Computed values

DFT-PBEsol predicts that NaAuPb in Fmmm has a unit cell dimension a of 5.606 Å, a cell length b of 9.828 Å, a unit-cell edge length c of 10.48 Å, a theoretical density of 9.832 g/cm3, a ⟨d_NN⟩ of 2.960 Å and an average distance from Au to its 10 nearest neighbors of 2.991 Å.
DFT (LDA) gives ordered Si0.5Ge2.5N4 in R-3m (remark: doubtful: it includes the strain energy of another functional's geometry) an enthalpy of formation of -0.62 eV/atom.
DFT-PBEsol predicts that the (11-20) face of InGaAsBi in R3m (thickness t = 11.0 Å) has a surface energy per unit area of 0.46 J/m^2.
DFT-PBE gives Co3Al2Fe in P-3m1 a magnetization M of 0.83 Bohr magnetons per atom.
EAM (force field) gives the (111) surface of bcc Fe in Im-3m (14.6 Å film) a surface energy per unit area of 2.00 J/m^2. In the lab, Fe (δ, Im-3m) shows a mean surface energy of 2.22 J/m² (high temperature, printed temperature unit doubtful).
DFT-PBEsol gives the (11-20) face of ordered SnSe0.5Te0.5 in R-3m (thickness t = 8.7 Å) an electron affinity (EA) of 4.03 eV.
SevenNet-l3i5 (machine-learned potential) gives In2Ga4AsP5 in Cm an enthalpy of formation of -0.33 eV/atom.
HSE06@PBE gives the (0001) surface of K3P in P63/mmc (15.2 Å film) a calculated minimum direct band gap of 0.887 eV.
SCAN predicts that the (100) surface of In3As2Sb in I-4m2 (8.8 Å film) has a valence band maximum below the vacuum level of 4.81 eV.
DFT-PBE gives the (001) face of cubic Na3SbSe4 in I-43m (thickness t = 18.5 Å) a valence band maximum below the vacuum level of 5.62 eV.
DFT (LDA) predicts that a (0001)-oriented slab of In (roughly 14 angstroms thick) has an average DOS within approximately ±0.2 eV of the Fermi level of 0.498 states/eV per atom.
BLYP predicts that Ga substituting for Ni in Na2NiO2 in C2/m (1 in 7) has a net spin magnetization integrated over the cell of 1 μ_B and a highest spin moment of any atom of 0.379 μ_B.
DFT (LDA) predicts that the (001) face of CuAl5 in P2/m (thickness t = 20.0 Å) has a WF of 4.22 eV.
DFT-PBEsol gives the (10-10) face of anti-NiAs-type NbN (thickness t = 7.7 Å) a WF of 3.14 eV. In experiments on NbN (phase not stated), the work function is 3.92 eV.
PBEsol+D3(BJ) predicts that the (10-10) face of wurtzite ZnS (thickness t = 6.7 Å) has an electron affinity (EA) of 3.75 eV. When ZnS (zincblende, F-43m) is measured, the electron affinity is 3.9 eV.
DFT-PBE predicts that the (11-20) face of AuCuI2 in P3m1 (thickness t = 8.9 Å) has a valence band maximum below the vacuum level of 5.25 eV.
DFT-PBE gives a neutral vacant Cs site in CsKTeCl6 in F-43m (36-atom host supercell) (remark: doubtful) a net spin magnetization integrated over the cell of 1 μ_B.
DFT-PBEsol gives a neutral vacant N site (site 3 of 5) in ordered In0.4Ga0.6N in Cm (30-atom supercell, referenced to the pure elements) (remark: doubtful: it relaxed to a cell whose proportions differ from the given one's by over 8%) an E_form of 1.21 eV.
DFT-PBE gives Hf2RuNi in P4/mmm a stiffness matrix element C33 of 244.2 GPa and a stiffness matrix element C44 of 61.28 GPa.
DFT (LDA) predicts that the (100) face of TiTaSi4 in Pmma (thickness t = 3.6 Å) has a surface energy per unit area of 1.93 J/m^2.
PET-OMAD-S (machine-learned potential) predicts that MgZn5S3Te3 in P31m has a volume per atom of 24.1 Å³ per atom.
DFT-r2SCAN predicts that the (110) face of Cs2PdF6 in Fm-3m (thickness t = 9.5 Å) has a valence band maximum below the vacuum level of 7.59 eV.
MACE-MPA-0 (machine-learned potential) gives HfZrTiSiO8 in I-4m2 a stiffness matrix element C44 of 46.92 GPa, a maximum zone-centre phonon frequency ω_max of the modelled cell of 909.1 cm-1, an excess enthalpy over a mechanical mixture of I-4m2 Hf2TiSiO8 and I-4m2 Zr2TiSiO8 of 3.065 meV/atom, a VRH Poisson's ratio of 0.345, a longitudinal wave speed c_L in a polycrystal of 7.257 km s⁻¹ and a transverse wave speed c_T in a polycrystalline solid of 3.532 km s⁻¹.
DFT-PBE predicts that ordered Ga0.5Al0.5Sb0.75As0.25 in Cm has an average distance from Sb to its 4 nearest neighbors of 2.676 Å and an average distance from As to its 4 nearest neighbors of 2.542 Å.
DFT-r2SCAN predicts that a Bi atom occupying a Zr lattice site in ordered Zr0.4Ti0.6N in R-3m (1 out of 8) has an average DOS within approximately ±0.4 eV of the Fermi level of 0.380 states/eV per atom.
DFT-PBEsol predicts that CdHgZn3S5 in R3m has an electron effective mass m* of 0.12 m₀.
Vashishta (force field) gives the (001) surface of α-cristobalite SiO2 in P43212 (5.3 Å film) a surface energy per unit area of 0.33 J/m^2. In the lab, SiO2 (amorphous) shows a mean surface energy of 0.26 J/m² (296 K, total surface energy, anhydrous, heat of solution).
DFT-PBE predicts that neutral interstitial O in TeSe in C2 (36-atom host supercell) has a maximum host-atom displacement Δr_max of 0.335 Å.
DFT-PBEsol predicts that the (11-20) face of ordered Ga0.5Al0.5N in R3m (thickness t = 9.4 Å) has a surface energy per unit area of 2.18 J/m^2.
WC predicts that an atomically thin sheet of BiSbSe2Te has a valence band maximum below the vacuum level of 5.71 eV.
SevenNet-0 (machine-learned potential) gives ordered In0.5Al0.5ScO3 in R3 a stiffness matrix element C44 of 72.35 GPa, a maximum zone-centre phonon frequency ω_max of the modelled cell of 628.6 cm-1, a VRH Poisson's ratio of 0.315, a longitudinal wave speed c_L in a polycrystal of 7.526 km s⁻¹, a transverse wave speed c_T in a polycrystalline solid of 3.912 km s⁻¹ and a Θ_D (elastic) of 579.1 K.
DFT-PBEsol gives the (10-10) face of Ni2In3 in P-3m1 (thickness t = 3.8 Å) a WF of 4.30 eV.